{"formula": "amorphous In-Ga oxide (In:Ga = 3:1)", "case": "H atom (neighbours In at 1.70 Å (which has 4 O), In at 2.03 Å (4 O); nearest O at 2.30 and 2.52 Å) at an O vacancy with one H 2.3 Å away (charge -1; as H on metal; the missing O was bonded to 4 In; the metals nearest to the vacant site are Ga at 1.6 Å, In at 2.2 Å, In at 2.3 Å, In at 2.6 Å and In at 3.7 Å)", "xc": "HSE06 on r²SCAN geometries", "remark": "such values missed their lab check, which had only other elements; a learned potential made the glass; it may ionize in a larger cell; metals trap two of the electrons, and in HSE06 such forms are almost never as stable as charge +1", "²H quadrupolar coupling constant (C_Q) [MHz]": 0.085, "asymmetry parameter η of the electric field gradient tensor": 0.15}
{"formula": "amorphous InGaZnO_x (In/Ga/Zn molar ratio 3/1/1)", "case": "H atom (of a hydroxyl; nearest O at 0.998 and 1.75 Å; its O has In at 2.18 Å (which has 6 O), In at 2.23 Å (5 O), In at 2.32 Å (5 O)) at interstitial H (charge +1; as a hydroxyl; nearest metals In at 2.6 Å, Ga at 2.7 Å, In at 2.7 Å, In at 2.9 Å and In at 3.0 Å)", "xc": "DFT-r2SCAN", "remark": "such values missed their lab check, which had only other elements; a learned potential made the glass", "²H quadrupolar coupling constant (C_Q) [MHz]": 0.201, "asymmetry parameter η of the electric field gradient tensor": 0.04}
{"formula": "amorphous InGaZnO_x (In/Ga/Zn molar ratio 2/1/3)", "case": "H atom (neighbours In at 1.84 Å (which has 4 O), Ga at 1.89 Å (5 O); nearest O at 2.50 and 2.64 Å) at interstitial H (charge -1; as H on metal; nearest metals In at 1.8 Å, Ga at 1.9 Å, Zn at 2.5 Å, Zn at 3.2 Å and In at 3.3 Å)", "xc": "DFT-r2SCAN", "remark": "such values missed their lab check, which had only other elements; a learned potential made the glass; usually not the lowest form at this charge; includes a lasting rearrangement of the glass", "²H quadrupolar coupling constant (C_Q) [MHz]": 0.055, "asymmetry parameter η of the electric field gradient tensor": 0.22}
{"formula": "amorphous In-Ga-Zn oxide (In:Ga:Zn = 4:2:3)", "case": "H atom (neighbours Ga at 1.73 Å (which has 5 O), Zn at 1.75 Å (4 O); nearest O at 2.50 and 2.67 Å) at an O vacancy with one H 2.8 Å away (charge -1; as H on metal; the missing O was bonded to 3 In; the metals nearest to the vacant site are In at 1.9 Å, In at 2.0 Å, In at 2.5 Å, In at 3.1 Å and In at 3.2 Å)", "xc": "HSE06 on r²SCAN geometries", "remark": "such values missed their lab check, which had only other elements; a learned potential made the glass; metals trap two of the electrons, and in HSE06 such forms are almost never as stable as charge +1; the sign means little, as η is near 1", "²H quadrupolar coupling constant (C_Q) [MHz]": -0.041, "asymmetry parameter η of the electric field gradient tensor": 0.96}
{"formula": "amorphous In-Zn oxide (In:Zn = 1:3)", "case": "H atom (of a hydroxyl; nearest O at 1.006 and 1.62 Å; its O has Zn at 2.00 Å (which has 4 O), Zn at 2.01 Å (4 O), In at 2.24 Å (3 O)) at interstitial H (charge -1; as a hydroxyl; nearest metals Zn at 2.3 Å, Zn at 2.4 Å, Zn at 2.4 Å, In at 2.7 Å and Zn at 2.8 Å)", "xc": "LAK on r²SCAN geometries", "remark": "such values missed their lab check, which had only other elements; a learned potential made the glass; it may ionize in a larger cell; metals trap two of the electrons, and in HSE06 such forms are almost never as stable as charge +1; includes a lasting rearrangement of the glass", "²H quadrupolar coupling constant (C_Q) [MHz]": 0.173, "asymmetry parameter η of the electric field gradient tensor": 0.05}
{"formula": "amorphous InZnO_x (In/Zn = 1/5)", "case": "H atom (neighbours Zn at 1.66 Å (which has 3 O), Zn at 1.68 Å (3 O); nearest O at 2.56 and 2.59 Å) at interstitial H (charge -1; as H on metal; nearest metals Zn at 1.7 Å, Zn at 1.7 Å, Zn at 2.6 Å, In at 2.6 Å and In at 3.3 Å)", "xc": "DFT-r2SCAN", "remark": "such values missed their lab check, which had only other elements; a learned potential made the glass; usually not the lowest form at this charge", "²H quadrupolar coupling constant (C_Q) [MHz]": -0.045, "asymmetry parameter η of the electric field gradient tensor": 0.53}
{"formula": "amorphous In-Ga oxide (In:Ga = 1:5)", "case": "H atom (neighbours Ga at 1.58 Å (which has 5 O), Ga at 2.08 Å (3 O); nearest O at 2.45 and 2.56 Å) at an O vacancy holding one H (charge -1; as H on metal; the missing O was bonded to 4 Ga; nearest metals Ga at 1.4 Å, Ga at 1.8 Å, Ga at 2.3 Å, Ga at 2.5 Å and Ga at 3.3 Å)", "xc": "DFT-r2SCAN", "remark": "such values missed their lab check, which had only other elements; a learned potential made the glass; it may ionize in a larger cell; metals trap two of the electrons, and in HSE06 such forms are almost never as stable as charge +1", "²H quadrupolar coupling constant (C_Q) [MHz]": 0.074, "asymmetry parameter η of the electric field gradient tensor": 0.14}
{"formula": "amorphous GaZnO_x (Ga/Zn = 2/1)", "case": "H atom (neighbours Ga at 1.57 Å (which has 3 O), Zn at 2.01 Å (4 O); nearest O at 2.57 and 2.71 Å) at an O vacancy holding one H (charge -1; as H on metal; the missing O was bonded to 2 Ga and 1 Zn; nearest metals Ga at 1.7 Å, Zn at 2.0 Å, Ga at 2.5 Å, Zn at 3.0 Å and Ga at 3.1 Å)", "xc": "DFT-r2SCAN", "remark": "such values missed their lab check, which had only other elements; a learned potential made the glass; metals trap two of the electrons", "²H quadrupolar coupling constant (C_Q) [MHz]": 0.076, "asymmetry parameter η of the electric field gradient tensor": 0.22}
{"formula": "amorphous InGaO_x (In/Ga = 1/2)", "case": "H atom (of a hydroxyl; nearest O at 0.994 and 1.62 Å; its O has Ga at 1.91 Å (which has 4 O), Ga at 2.27 Å (6 O), In at 2.59 Å (6 O)) at an O vacancy holding two H (charge +2; as one H on metal and a hydroxyl; the missing O was bonded to 2 In and 1 Ga; nearest metals Ga at 1.9 Å, In at 2.3 Å, In at 2.4 Å, In at 3.4 Å and Ga at 3.5 Å)", "xc": "DFT-r2SCAN", "remark": "such values missed their lab check, which had only other elements; a learned potential made the glass; includes a lasting rearrangement of the glass", "²H quadrupolar coupling constant (C_Q) [MHz]": 0.206, "asymmetry parameter η of the electric field gradient tensor": 0.10}
{"formula": "amorphous In-Ga-Zn oxide (In:Ga:Zn = 1:1:2)", "case": "H atom (of a hydroxyl; nearest O at 1.016 and 1.56 Å; its O has Zn at 2.08 Å (which has 5 O), In at 2.10 Å (5 O), Zn at 2.22 Å (4 O)) at interstitial H (charge -1; as a hydroxyl; nearest metals Zn at 2.2 Å, In at 2.4 Å, Zn at 2.4 Å, Zn at 2.7 Å and Zn at 3.0 Å)", "xc": "HSE06 on r²SCAN geometries", "remark": "such values missed their lab check, which had only other elements; a learned potential made the glass; it may ionize in a larger cell; metals trap two of the electrons, and in HSE06 such forms are almost never as stable as charge +1", "²H quadrupolar coupling constant (C_Q) [MHz]": 0.161, "asymmetry parameter η of the electric field gradient tensor": 0.19}
{"formula": "amorphous Ga2O3", "case": "H atom (neighbours Ga at 1.57 Å (which has 4 O), Ga at 2.07 Å (3 O); nearest O at 2.36 and 2.46 Å) at an O vacancy holding one H (charge -1; as H on metal; the missing O was bonded to 3 Ga; nearest metals Ga at 1.4 Å, Ga at 1.7 Å, Ga at 2.1 Å, Ga at 3.1 Å and Ga at 3.5 Å)", "xc": "HSE06 on r²SCAN geometries", "remark": "such values missed their lab check, which had only other elements; a learned potential made the glass; metals trap two of the electrons", "²H quadrupolar coupling constant (C_Q) [MHz]": 0.073, "asymmetry parameter η of the electric field gradient tensor": 0.23}
{"formula": "amorphous GaZnO_x (Ga/Zn = 5/1)", "case": "H atom (of a hydroxyl; nearest O at 0.981 and 1.89 Å; its O has Ga at 2.03 Å (which has 4 O), Ga at 2.10 Å (5 O), Zn at 2.36 Å (5 O)) at interstitial H (charge +1; as a hydroxyl; nearest metals Ga at 2.4 Å, Ga at 2.4 Å, Ga at 2.5 Å, Ga at 2.9 Å and Zn at 3.1 Å)", "xc": "LAK on r²SCAN geometries", "remark": "such values missed their lab check, which had only other elements; a learned potential made the glass", "²H quadrupolar coupling constant (C_Q) [MHz]": 0.246, "asymmetry parameter η of the electric field gradient tensor": 0.12}
{"formula": "amorphous InGaZnO4 (cooled at 3 K/ps)", "case": "H atom (of a hydroxyl; nearest O at 0.967 and 2.08 Å; its O has Zn at 2.00 Å (which has 3 O), In at 2.08 Å (6 O)) at interstitial H (charge -1; as a hydroxyl; nearest metals Zn at 2.5 Å, In at 2.5 Å, Zn at 2.5 Å, In at 2.6 Å and Zn at 2.6 Å)", "xc": "DFT-r2SCAN", "remark": "such values missed their lab check, which had only other elements; a learned potential made the glass; it may ionize in a larger cell; metals trap two of the electrons, and in HSE06 such forms are almost never as stable as charge +1; includes a lasting rearrangement of the glass", "²H quadrupolar coupling constant (C_Q) [MHz]": 0.288, "asymmetry parameter η of the electric field gradient tensor": 0.08}
{"formula": "amorphous GaZnO_x (Ga/Zn = 1/2)", "case": "H atom (of a hydroxyl; nearest O at 0.972 and 1.85 Å; its O has Zn at 1.87 Å (which has 4 O), Zn at 1.93 Å (4 O)) at interstitial H (charge +1; as a hydroxyl; nearest metals Zn at 2.4 Å, Zn at 2.5 Å, Ga at 2.6 Å, Zn at 2.7 Å and Ga at 3.4 Å)", "xc": "DFT-r2SCAN", "remark": "such values missed their lab check, which had only other elements; a learned potential made the glass; includes a lasting rearrangement of the glass", "²H quadrupolar coupling constant (C_Q) [MHz]": 0.266, "asymmetry parameter η of the electric field gradient tensor": 0.06}
{"formula": "amorphous InGaZnO_x (In/Ga/Zn molar ratio 1/4/1)", "case": "H atom (of a hydroxyl; nearest O at 0.970 and 2.35 Å; its O has Ga at 1.89 Å (which has 4 O), In at 2.35 Å (6 O), Zn at 2.38 Å (5 O)) at interstitial H (charge +1; as a hydroxyl; nearest metals Ga at 2.4 Å, In at 2.7 Å, Ga at 3.0 Å, Zn at 3.1 Å and Ga at 3.4 Å)", "xc": "DFT-r2SCAN", "remark": "such values missed their lab check, which had only other elements; a learned potential made the glass", "²H quadrupolar coupling constant (C_Q) [MHz]": 0.287, "asymmetry parameter η of the electric field gradient tensor": 0.07}
{"formula": "amorphous Ga-Zn oxide (Ga:Zn = 1:1)", "case": "H atom (neighbours Zn at 1.63 Å (which has 3 O), Zn at 1.74 Å (3 O); nearest O at 2.55 and 2.71 Å) at an O vacancy holding one H (charge -1; as H on metal; the missing O was bonded to 1 Ga and 3 Zn; nearest metals Zn at 1.7 Å, Zn at 1.9 Å, Ga at 2.2 Å, Zn at 2.6 Å and Ga at 3.2 Å)", "xc": "LAK on r²SCAN geometries", "remark": "such values missed their lab check, which had only other elements; a learned potential made the glass; metals trap two of the electrons", "²H quadrupolar coupling constant (C_Q) [MHz]": 0.077, "asymmetry parameter η of the electric field gradient tensor": 0.17}
{"formula": "amorphous Ga-Zn oxide (Ga:Zn = 1:5)", "case": "H atom (neighbours Ga at 1.62 Å (which has 3 O), Zn at 1.90 Å (3 O); nearest O at 2.74 and 2.78 Å) at an O vacancy holding two H (charge +2; as one H on metal and a hydroxyl; the missing O was bonded to 2 Ga and 1 Zn; nearest metals Ga at 1.7 Å, Zn at 2.0 Å, Ga at 2.9 Å, Zn at 3.0 Å and Ga at 3.3 Å)", "xc": "HSE06 on r²SCAN geometries", "remark": "such values missed their lab check, which had only other elements; a learned potential made the glass", "²H quadrupolar coupling constant (C_Q) [MHz]": 0.063, "asymmetry parameter η of the electric field gradient tensor": 0.33}
{"formula": "amorphous InZnO_x (In/Zn = 1/1)", "case": "H atom (neighbours In at 1.83 Å (which has 5 O), In at 2.07 Å (5 O), In at 2.29 Å (4 O); nearest O at 2.50 and 2.61 Å; H at 2.20 Å) at an O vacancy holding two H (charge 0; as two H on metals; the missing O was bonded to 3 In and 1 Zn; nearest metals Zn at 1.9 Å, In at 2.1 Å, In at 2.2 Å, In at 2.8 Å and In at 3.0 Å)", "xc": "LAK on r²SCAN geometries", "remark": "such values missed their lab check, which had only other elements; a learned potential made the glass", "²H quadrupolar coupling constant (C_Q) [MHz]": 0.045, "asymmetry parameter η of the electric field gradient tensor": 0.74}
{"formula": "amorphous InZnO_x (In/Zn = 2/1)", "case": "H atom (of a hydroxyl; nearest O at 0.978 and 2.09 Å; its O has In at 2.19 Å (which has 5 O), In at 2.28 Å (6 O), In at 2.32 Å (5 O)) at interstitial H (charge -1; as a hydroxyl; nearest metals In at 2.4 Å, In at 2.7 Å, In at 2.7 Å, In at 3.3 Å and In at 3.4 Å)", "xc": "LAK on r²SCAN geometries", "remark": "such values missed their lab check, which had only other elements; a learned potential made the glass; it may ionize in a larger cell; metals trap two of the electrons, and in HSE06 such forms are almost never as stable as charge +1", "²H quadrupolar coupling constant (C_Q) [MHz]": 0.263, "asymmetry parameter η of the electric field gradient tensor": 0.05}
{"formula": "amorphous InGaZnO_x (In/Ga/Zn molar ratio 1/2/1)", "case": "H atom (neighbours Ga at 1.62 Å (which has 4 O), Zn at 2.05 Å (4 O); nearest O at 2.63 and 2.72 Å) at an O vacancy holding two H (charge 0; as two H on metals; the missing O was bonded to 2 Ga and 1 Zn; nearest metals Ga at 1.7 Å, Zn at 2.6 Å, Ga at 2.6 Å, Ga at 3.1 Å and Ga at 3.1 Å)", "xc": "DFT-r2SCAN", "remark": "such values missed their lab check, which had only other elements; a learned potential made the glass; includes a lasting rearrangement of the glass", "²H quadrupolar coupling constant (C_Q) [MHz]": 0.057, "asymmetry parameter η of the electric field gradient tensor": 0.29}
{"formula": "amorphous In-Ga-Zn oxide (In:Ga:Zn = 5:1:3)", "case": "H atom (neighbours In at 1.84 Å (which has 4 O), In at 1.94 Å (5 O); nearest O at 2.70 and 2.71 Å; H at 2.29 Å) at an O vacancy holding two H (charge 0; as two H on metals; the missing O was bonded to 2 In and 2 Zn; nearest metals In at 2.1 Å, Zn at 2.3 Å, In at 2.4 Å, Zn at 2.6 Å and Zn at 3.7 Å)", "xc": "HSE06 on r²SCAN geometries", "remark": "such values missed their lab check, which had only other elements; a learned potential made the glass", "²H quadrupolar coupling constant (C_Q) [MHz]": 0.065, "asymmetry parameter η of the electric field gradient tensor": 0.17}
{"formula": "amorphous InGaZnO_x (In/Ga/Zn molar ratio 4/1/1)", "case": "H atom (neighbours Ga at 1.55 Å (which has 3 O); nearest O at 2.48 and 2.55 Å) at an O vacancy holding one H (charge -1; as H on metal; the missing O was bonded to 1 In and 2 Ga; nearest metals Ga at 1.6 Å, In at 1.7 Å, Ga at 2.1 Å, In at 3.5 Å and In at 3.6 Å)", "xc": "DFT-r2SCAN", "remark": "such values missed their lab check, which had only other elements; a learned potential made the glass; it may ionize in a larger cell; metals trap two of the electrons, and in HSE06 such forms are almost never as stable as charge +1", "²H quadrupolar coupling constant (C_Q) [MHz]": 0.077, "asymmetry parameter η of the electric field gradient tensor": 0.04}
{"formula": "amorphous InGaZnO_x (In/Ga/Zn molar ratio 1/1/4)", "case": "H atom (neighbours Ga at 1.65 Å (which has 3 O), Zn at 1.81 Å (3 O); nearest O at 2.81 and 2.81 Å) at an O vacancy holding one H (charge +1; as H on metal; the missing O was bonded to 1 Ga and 2 Zn; nearest metals Ga at 1.8 Å, Zn at 2.1 Å, Zn at 2.8 Å, Zn at 3.2 Å and Zn at 3.3 Å)", "xc": "LAK on r²SCAN geometries", "remark": "such values missed their lab check, which had only other elements; a learned potential made the glass", "²H quadrupolar coupling constant (C_Q) [MHz]": 0.067, "asymmetry parameter η of the electric field gradient tensor": 0.29}
{"formula": "amorphous In-Ga-Zn oxide (In:Ga:Zn = 1:3:6)", "case": "H atom (neighbours Ga at 1.70 Å (which has 3 O), Zn at 1.72 Å (3 O); nearest O at 2.73 and 2.73 Å) at an O vacancy holding one H (charge +1; as H on metal; the missing O was bonded to 1 Ga and 2 Zn; nearest metals Zn at 1.8 Å, Ga at 1.8 Å, Ga at 2.8 Å, Zn at 2.9 Å and Zn at 3.4 Å)", "xc": "LAK on r²SCAN geometries", "remark": "such values missed their lab check, which had only other elements; a learned potential made the glass", "²H quadrupolar coupling constant (C_Q) [MHz]": 0.084, "asymmetry parameter η of the electric field gradient tensor": 0.08}